Computed values

Q: What does LDA give for the (010) surface of Au2 In2 Sn1 (P21/m) (9.4 Å thick film)?
A: The vacuum work function is 4.54 eV.

Task: estimate the HSE06 result for MgSc2SnO6 (P-3m1).
Answer: theoretical bandgap energy 1.92 eV

Task: estimate the vdW-DF-cx result for the (101) surface of La1 P2 Ru2 (I4/mmm) (7.5 Å thick film) (remark: doubtful: it includes the strain energy of another functional's geometry).
Answer: surface energy per unit area 1.97 J/m²

Q: What does HSEsol give for the (110) surface of SrCaGe (F-43m) (13.0 Å film)?
A: The theoretical bandgap energy is 0.42 eV.